Crystal & Method & Remark & Harmonic Gibbs free energy of adsorption at 10 Pa and 200 °C [eV] & Harmonic Gibbs free energy of adsorption at 10 Pa and 300 °C [eV] & Harmonic Gibbs free energy of adsorption at 10 Pa and 400 °C [eV] \\
\hline
SiF₃CH₃ on the Si/Ti-terminated C54 TiSi₂(131) surface (a < b < c setting) & r²SCAN+rVV10//rev-vdW-DF2 & the same calculation in rev-vdW-DF2 missed its lab check on binding energies & 0.29 & 0.52 & 0.75 \\